Calculated properties

Task: estimate the r2SCAN meta-GGA result for K migration by the vacancy mechanism in WC (P-6m2) (on W's site, paired with a vacancy of W).
Answer: net atomic charge of K from Bader analysis, lowest-energy state 0.64 e, magnetic moment of K in the lowest-energy state 0 μ_B, relaxation volume Ω_rel of the lowest-energy state 7.3 Å³ and shortest K–C interatomic distance in the most stable configuration 2.32 Å

Q: What does r2SCAN meta-GGA give for K on Ag's site in Ag (Fm-3m)?
A: The QTAIM atomic charge q(K) is 0.66 e, the μ(K) is 0 μ_B, the relaxation volume is 15.1 Å³ and the shortest K-Ag interatomic distance is 3.02 Å.

Task: estimate the r2SCAN meta-GGA result for vacancy-mediated migration of potassium in Ta (#229) (substituting for Ta, as a complex with a vacant Ta site).
Answer: net Bader charge of the K atom in the transition state 0.45 e, transition-state potassium magnetic moment 0 μ_B, defect relaxation volume in the saddle-point configuration 2.1 Å³ and shortest K-Ta interatomic distance at the saddle point 2.90 Å

Q: What does r2SCAN meta-GGA give for a substitutional potassium impurity at the silicon site (KSi) in IrSi (#62)?
A: The QTAIM atomic charge q(K) is 0.59 e, the μ(K) is 0 μ_B, the relaxation volume is 14.5 Å³, the shortest K-Ir interatomic distance is 2.68 Å and the shortest K-Si interatomic distance is 2.94 Å.

Q: What does r2SCAN meta-GGA give for a substitutional gallium impurity at the silicon site neighboring an interstitial potassium atom (Ga_{Si}–K_{i}) in alpha-quartz SiO2 (#154) (charge 0, atom: K with 8 O at 2.38 to 3.09 Å, 1 Ga at 2.98 Å and 1 Si at 2.98 Å, part of the defect)?
A: The ground-state Bader charge of K is 0.83 e.

Task: estimate the r2SCAN meta-GGA result for an excess K atom in non-crystalline Ta4N (initial guess: largest voids, structure relaxed, mean across sites) (remark: a learned potential made the glass).
Answer: Bader charge of K at the saddle point of the lowest-barrier hop 0.46 e, atoms-in-molecules (AIM) volume of K at the saddle of the easiest diffusion jump 14.1 Å³, magnetic moment on K at the transition state for the lowest-energy-barrier hop 0 μ_B and closest-atom distance from K at the transition state of the lowest-barrier diffusion hop 2.50 Å

Task: estimate the r2SCAN meta-GGA result for an extra K atom in amorphous W4N (relaxed from the largest voids, mean over sites) (remark: a learned potential made the glass).
Answer: Bader charge of K at rest 0.59 e, QTAIM atomic volume of K at the equilibrium position 13.1 Å³, on-site magnetic moment of potassium in its relaxed configuration 0 μ_B and d_NN of K at its relaxed site 2.44 Å

Q: What does r2SCAN meta-GGA give for vacancy-mediated migration of potassium in MoP (#187) (substituting for Mo, as a complex with a vacant Mo site) (remark: a structure wasn't relaxed in its final electronic state)?
A: The net atomic charge of K from Bader analysis, lowest-energy state is 0.58 e, the magnetic moment of K in the lowest-energy state is 0 μ_B, the relaxation volume Ω_rel of the lowest-energy state is 12.9 Å³, the shortest K–P interatomic distance in the most stable configuration is 2.59 Å and the shortest K–Mo interatomic distance in the most stable configuration is 3.21 Å.